Simulation summary

Calculations on a sheet of ordered GeI1.25Br0.75 with PBEsol (remark: doubtful: the cell and its end members may not have kept one structure) yield an E_mix (reference: GeI2 and GeBr2 sheets of the same type) of 4.038 meV/atom.